{"compound": "Cl at the Ir/TiN coincidence phase boundary with (111) planes facing each other and N-terminated TiN", "system": "one solute atom per 1.02 nm², matched at 16:13 surface cells, rotated by 13.9°, TiN strained by 0.8% and 0.8%", "method": "GGA-PBEsol", "remark": "the same calculation in r2SCAN missed its lab check; an idealized interface, with no sites tried inside the TiN", "ΔW_sep per solute atom (Rice-Wang), solute on the TiN fracture surface, negative for embrittlement [eV]": -1.92}
{"compound": "S substituting for Al at the metastable form of the coincidence interface of RuAl(110) with O-terminated α-quartz SiO2(0001)", "system": "one solute atom per 1.26 nm², matched at 10:6 surface cells, rotated by 0°, SiO2 strained by 1.1% and -1%", "method": "r²SCAN", "remark": "this method missed its lab check; an idealized interface, with no sites tried inside the SiO2; the partner has distorted; the clean interface may be only metastable; may not be fully relaxed; the host has moments that may be an artifact; the interface was relaxed in a higher electronic state; the conductor would break within itself first; the fracture surfaces are metastable; the bare oxygen-rich face may have a lower form", "ΔW_sep per solute atom (Rice-Wang), solute on the RuAl fracture surface, negative for embrittlement [eV]": -1.18, "ΔW_sep (solute on the RuAl fracture surface) [J/m²]": -0.15}
{"compound": "Si substituting for Ir at the Σ5 (310)[001] symmetric tilt grain boundary in CsCl-type IrAl", "system": "one solute atom per 0.85 nm²", "method": "GGA-PBEsol", "remark": "not checked against measurements", "effect of solute on work of separation, per solute atom, Rice-Wang (positive = cohesion-enhancing, negative = embrittling), ground-state solute site on either fracture surface [eV]": -1.21}
{"compound": "sulfur substituted for aluminum at the coincidence interface of Al3Sc(111) and oxygen-terminated alpha-quartz SiO2(0001)", "system": "one solute atom per 0.87 nm², matched at 3:4 surface cells, rotated by 30°, SiO2 strained by 1.7% and 1.7%", "method": "r²SCAN", "remark": "this method missed its lab check; an idealized interface, with no sites tried inside the SiO2; the partner has distorted; a lower structure may exist; the conductor would break within itself first; the fracture surfaces are metastable; the bare oxygen-rich face may have a lower form", "ΔW_sep per solute atom (Rice-Wang), solute on the Al3Sc fracture surface, negative for embrittlement [eV]": -0.19, "ΔW_sep (solute on the Al3Sc fracture surface) [J/m²]": -0.04}
{"compound": "O at the Ir(111)/bilayer graphene coincidence interface", "system": "one solute atom per 0.83 nm², matched at 13:16 surface cells, rotated by 13.9°, graphene strained by -0.5% and -0.5%", "method": "rev-vdW-DF2", "remark": "the same calculation in r2SCAN missed its lab check; an idealized interface, with no sites tried inside the graphene", "Rice-Wang work-of-separation change ΔW_sep per segregated atom ending up on the exposed graphene (positive if strengthening) [eV]": 2.71}
{"compound": "W in hcp Ru at the symmetric tilt grain boundary with boundary plane (10-13) and rotation axis [1-210]", "system": "one solute atom per 0.67 nm²", "method": "RPBE", "remark": "only its sign in r2SCAN was checked against measurements", "effect of solute on work of separation, per solute atom, Rice-Wang (positive = cohesion-enhancing, negative = embrittling), without solute rearrangement to other surface sites [eV]": 0.59}
{"compound": "fcc Cu Σ11 (113)[1-10] symmetric tilt grain boundary containing F solute", "system": "one solute atom per 0.85 nm²", "method": "GGA-PBEsol", "remark": "only its sign in r2SCAN was checked against measurements", "effect of solute on work of separation, per solute atom, Rice-Wang (positive = cohesion-enhancing, negative = embrittling), ground-state solute site on either fracture surface [eV]": -2.44}
{"compound": "Ti-site Ta at the (011) twin boundary in the C54 phase of TiSi2", "system": "one solute atom per 1.13 nm², with a the shortest axis and c the longest", "method": "r²SCAN", "remark": "not checked against measurements", "effect of solute on work of separation, per solute atom, Rice-Wang (positive = cohesion-enhancing, negative = embrittling), ground-state solute site on either fracture surface [eV]": -0.05, "ΔW_sep per unit area with the solute on its preferred fracture surface, at the most stable site [J/m²]": -0.01, "surface segregation energy from a substitutional site in bulk TiSi2, solute at its most stable site on either fracture surface (negative if bound) [eV]": 0.02}
{"compound": "Cl segregant at the Ta-terminated Cu(111)/WC-type TaN(0001) coincidence interface", "system": "one solute atom per 0.66 nm², matched at 4:3 surface cells, rotated by 30°, TaN strained by -0.6% and -0.6%", "method": "RPBE", "remark": "the same calculation in r2SCAN missed its lab check; an idealized interface, with no sites tried inside the TaN; the conductor would break within itself first", "solute-induced change in the work of separation per solute atom in the Rice-Wang model, solute on the Cu side after fracture (negative = embrittling) [eV]": -2.89}
{"compound": "F occupying an interstitial site at the coincidence-site-lattice (CSL) interface of tetragonal MoSi2(110) and WC-structured TaN(0001) with Ta termination", "system": "one solute atom per 0.71 nm², matched at 4:9 surface cells, rotated by 0.1°, TaN strained by 2.8% and 2.5%", "method": "RPBE", "remark": "the same calculation in r2SCAN missed its lab check; an idealized interface, with no sites tried inside the TaN; the conductor would break within itself first", "ΔW_sep per solute atom (Rice-Wang), solute on the MoSi2 fracture surface, negative for embrittlement [eV]": -2.62}
{"compound": "Al segregant at the Ta-terminated Ir(111)/WC-type TaN(0001) coincidence interface", "system": "one solute atom per 1.02 nm², matched at 16:13 surface cells, rotated by 13.9°, TaN strained by 2.7% and 2.7%", "method": "GGA-PBEsol", "remark": "the same calculation in r2SCAN missed its lab check; an idealized interface, with no sites tried inside the TaN; the conductor would break within itself first", "solute-induced change in the work of separation per solute atom in the Rice-Wang model, solute on the Ir side after fracture (negative = embrittling) [eV]": -0.49}
{"compound": "Al at the Σ11 (113)[1-10] symmetric tilt grain boundary in fcc Rh", "system": "one solute atom per 0.84 nm²", "method": "RPBE", "remark": "only its sign in r2SCAN was checked against measurements", "effect of solute on work of separation, per solute atom, Rice-Wang (positive = cohesion-enhancing, negative = embrittling), ground-state solute site on either fracture surface [eV]": -0.01}
{"compound": "interfacial Cu at coincident Ru(0001)/TiN(001)", "system": "one solute atom per 1.01 nm², matched at 16:11 surface cells, rotated by 4.3°, TiN strained by 3.1% and -0.2%", "method": "RPBE", "remark": "the same calculation in r2SCAN missed its lab check; an idealized interface, with no sites tried inside the TiN", "ΔW_sep per solute atom (Rice-Wang), solute on the TiN fracture surface, negative for embrittlement [eV]": 2.15}
{"compound": "Cu at the Σ9 (221)[1-10] symmetric tilt grain boundary in fcc Ir", "system": "one solute atom per 0.89 nm²", "method": "RPBE", "remark": "only its sign in r2SCAN was checked against measurements", "effect of solute on work of separation, per solute atom, Rice-Wang (positive = cohesion-enhancing, negative = embrittling), without solute rearrangement to other surface sites [eV]": -0.27}
{"compound": "copper substituting for cobalt at the Σ5 (310)[001] symmetric tilt grain boundary in fluorite CoSi2", "system": "one solute atom per 0.89 nm²", "method": "GGA-PBEsol", "remark": "not checked against measurements; the fracture surfaces are metastable", "effect of solute on work of separation, per solute atom, Rice-Wang (positive = cohesion-enhancing, negative = embrittling), ground-state solute site on either fracture surface [eV]": -0.60}
{"compound": "Sb substituting for Si at the coincidence interface of tetragonal MoSi2(110) with Si-terminated 3C-SiC(111)", "system": "one solute atom per 0.71 nm², matched at 4:9 surface cells, rotated by 0.1°, SiC strained by -2% and -2.3%", "method": "r²SCAN", "remark": "this method missed its lab check; an idealized interface, with no sites tried inside the SiC; includes a transfer of charge that parted faces wouldn't have", "ΔW_sep per solute atom (Rice-Wang), solute on the SiC fracture surface, negative for embrittlement [eV]": -2.44, "ΔW_sep (solute on the SiC fracture surface) [J/m²]": -0.55}
{"compound": "H at the Ru(0001)/bilayer graphene coincidence interface", "system": "one solute atom per 0.82 nm², matched at 13:16 surface cells, rotated by 13.9°, graphene strained by -1% and -1%", "method": "r2SCAN+rVV10", "remark": "the same calculation in r2SCAN missed its lab check; an idealized interface, with no sites tried inside the graphene", "Rice-Wang work-of-separation change ΔW_sep per segregated atom ending up on the exposed graphene (positive if strengthening) [eV]": 1.72, "change in the work of separation per area (solute on the graphene fracture surface) [J/m²]": 0.34}
{"compound": "Pt at the coincidence interface of Cu(111) with bcc Ta(110)", "system": "one solute atom per 0.78 nm², matched at 14:10 surface cells, rotated by 10.2°, Ta strained by 3.1% and -2.7%", "method": "r²SCAN", "remark": "this method missed its lab check; an idealized interface, with no sites tried inside the Ta; the conductor would break within itself first", "solute-induced change in the work of separation per solute atom in the Rice-Wang model, solute on the Cu side after fracture (negative = embrittling) [eV]": 0.55, "change in work of separation per unit area (solute on the Cu fracture surface) [J/m²]": 0.11}
{"compound": "F-segregated Mo(110)/Ru(0001) coincidence interface", "system": "one solute atom per 1.05 nm², matched at 15:16 surface cells, rotated by 24.7°, Ru strained by 3% and 0.9%", "method": "r²SCAN", "remark": "this method missed its lab check; an idealized interface, with no sites tried inside the Ru", "solute-induced change in the work of separation per solute atom in the Rice-Wang model, solute on the Mo side after fracture (negative = embrittling) [eV]": -3.82, "change in work of separation per unit area (solute on the Mo fracture surface) [J/m²]": -0.58}
{"compound": "interstitial O at the coincidence interface of Al-terminated θ-CuAl2(001) with Ti(0001)", "system": "one solute atom per 1.08 nm², matched at 3:15 surface cells, rotated by 15°, Ti strained by 0.1% and -3.6%", "method": "GGA-PBEsol", "remark": "the same calculation in r2SCAN missed its lab check; an idealized interface, with no sites tried inside the Ti; the partner has distorted; the interface was relaxed in a higher electronic state; the fracture surfaces are metastable; the conductor would break within itself first", "ΔW_sep per solute atom (Rice-Wang), solute on the CuAl2 fracture surface, negative for embrittlement [eV]": 0.70}
{"compound": "interstitial F at the metastable form of the coincidence interface of C54 TiSi2(001) with N-terminated wurtzite AlN(000-1)", "system": "one solute atom per 0.79 nm², matched at 4:9 surface cells, rotated by 0.1°, AlN strained by 2.5% and 1.9%, with a the shortest axis and c the longest", "method": "GGA-PBEsol", "remark": "the same calculation in r2SCAN missed its lab check; an idealized interface, with no sites tried inside the AlN; the clean interface may be only metastable; a lower, rearranged form on a fracture surface isn't counted; the conductor would break within itself first", "ΔW_sep per solute atom (Rice-Wang), solute on the TiSi2 fracture surface, negative for embrittlement [eV]": -0.95}
{"compound": "Ni segregant at the coincidence interface between Cu(111) and β-Si3N4(0001)", "system": "one solute atom per 0.50 nm², matched at 9:1 surface cells, rotated by 0°, Si3N4 strained by -0.3% and -0.3%", "method": "RPBE", "remark": "the same calculation in r2SCAN missed its lab check; an idealized interface, with no sites tried inside the Si3N4; the conductor would break within itself first; the fracture surfaces are metastable", "solute-induced change in the work of separation per solute atom in the Rice-Wang model, solute on the Cu side after fracture (negative = embrittling) [eV]": 0.21}
{"compound": "N at the coincidence interface of Ru(0001) with N-terminated wurtzite AlN(000-1)", "system": "one solute atom per 0.76 nm², matched at 4:3 surface cells, rotated by 30°, AlN strained by 0.5% and 0.5%", "method": "r²SCAN", "remark": "this method missed its lab check; an idealized interface, with no sites tried inside the AlN", "solute-induced change in the work of separation per solute atom in the Rice-Wang model, solute on the Ru side after fracture (negative = embrittling) [eV]": -2.48, "change in work of separation per unit area (solute on the Ru fracture surface) [J/m²]": -0.52}
{"compound": "interstitial N at the coincidence interface of B20 CoSi(001) with TiN(001)", "system": "one solute atom per 0.77 nm², matched at 4:9 surface cells, rotated by 0°, TiN strained by -2.4% and -2.4%", "method": "RPBE", "remark": "the same calculation in r2SCAN missed its lab check; an idealized interface, with no sites tried inside the TiN; the interface was relaxed in a higher electronic state; the host has moments that may be an artifact", "ΔW_sep per solute atom (Rice-Wang), solute on the CoSi fracture surface, negative for embrittlement [eV]": 0.19}
{"compound": "H at the Rh(111)/bilayer graphene coincidence interface", "system": "one solute atom per 0.81 nm², matched at 13:16 surface cells, rotated by 13.9°, graphene strained by -1.6% and -1.6%", "method": "RPBE+D4", "remark": "the same calculation in r2SCAN missed its lab check; an idealized interface, with no sites tried inside the graphene", "Rice-Wang work-of-separation change ΔW_sep per segregated atom ending up on the exposed graphene (positive if strengthening) [eV]": 1.81}
{"compound": "P-for-Al substitution at the Σ5 (310)[001] STGB of θ-CuAl2", "system": "one solute atom per 0.91 nm²", "method": "GGA-PBEsol", "remark": "not checked against measurements", "effect of solute on work of separation, per solute atom, Rice-Wang (positive = cohesion-enhancing, negative = embrittling), without solute rearrangement to other surface sites [eV]": -0.20}
{"compound": "interstitial H at the coincidence interface of IrAl(110) with Ta-terminated WC-type TaN(0001)", "system": "one solute atom per 1.14 nm², matched at 9:16 surface cells, rotated by 5.9°, TaN strained by -0.4% and -4.2%", "method": "RPBE", "remark": "the same calculation in r2SCAN missed its lab check; an idealized interface, with no sites tried inside the TaN; the conductor would break within itself first", "ΔW_sep per solute atom (Rice-Wang), solute on the TaN fracture surface, negative for embrittlement [eV]": -1.42}
{"compound": "C segregant at the coincidence interface between Ir(111) and β-Si3N4(0001)", "system": "one solute atom per 1.60 nm², matched at 25:3 surface cells, rotated by 30°, Si3N4 strained by 3.2% and 3.2%", "method": "RPBE", "remark": "the same calculation in r2SCAN missed its lab check; an idealized interface, with no sites tried inside the Si3N4; includes a transfer of charge that parted faces wouldn't have", "ΔW_sep per solute atom (Rice-Wang), solute on the Si3N4 fracture surface, negative for embrittlement [eV]": 1.07}
{"compound": "S substituting on the Si site at the (211) twin interface in C11b-type WSi2", "system": "one solute atom per 0.85 nm²", "method": "r²SCAN", "remark": "not checked against measurements", "effect of solute on work of separation, per solute atom, Rice-Wang (positive = cohesion-enhancing, negative = embrittling), without solute rearrangement to other surface sites [eV]": -1.82, "W_sep(segregated) − W_sep(clean), as-cleaved solute position [J/m²]": -0.34, "solute segregation energy to the free surface of WSi2, substitutional bulk reference, no migration to another surface site after cleavage (negative favours segregation) [eV]": -3.22}
{"compound": "interstitially dissolved B at the [001] symmetric tilt Σ5 (210) boundary in CsCl-type RuAl", "system": "one solute atom per 1.19 nm²", "method": "RPBE", "remark": "not checked against measurements", "effect of solute on work of separation, per solute atom, Rice-Wang (positive = cohesion-enhancing, negative = embrittling), ground-state solute site on either fracture surface [eV]": -0.15}
{"compound": "Cl at the Σ13 (510)[001] symmetric tilt grain boundary in bcc Mo", "system": "one solute atom per 0.76 nm²", "method": "r²SCAN", "remark": "only its sign was checked against measurements", "effect of solute on work of separation, per solute atom, Rice-Wang (positive = cohesion-enhancing, negative = embrittling), ground-state solute site on either fracture surface [eV]": -4.04, "ΔW_sep per unit area with the solute on its preferred fracture surface, at the most stable site [J/m²]": -0.85}
{"compound": "arsenic substituting for silicon at the Σ5 (310)[001] symmetric tilt grain boundary in fluorite NiSi2", "system": "one solute atom per 0.92 nm²", "method": "r²SCAN", "remark": "not checked against measurements; the fracture surfaces are metastable; the cut leaves faces that lie above the crystal's plain ones", "effect of solute on work of separation, per solute atom, Rice-Wang (positive = cohesion-enhancing, negative = embrittling), without solute rearrangement to other surface sites [eV]": -0.47, "W_sep(segregated) − W_sep(clean), as-cleaved solute position [J/m²]": -0.08, "solute segregation energy to the free surface of NiSi2, substitutional bulk reference, no migration to another surface site after cleavage (negative favours segregation) [eV]": -1.12}